{"compound": "MnCo", "space_group": "Cmmm", "method": "DFT (PBEsol)", "remark": "not the ground state; doubtful", "magnetic moment [μB/atom]": 0.38}
{"compound": "monoclinic Sr2CoIn2O6", "space_group": "C2/m", "method": "hybrid DFT (HSE06)", "magnetic moment [μB/atom]": 0.27}
{"compound": "orthorhombic MnFe3PtCo", "space_group": "Pmm2", "method": "DFT (LDA)", "remark": "doubtful", "magnetic moment [μB/atom]": 0.69}
{"compound": "rhombohedral Mg2In3MnS8", "space_group": "R-3m", "method": "HLE17", "magnetic moment [μB/atom]": 0.29}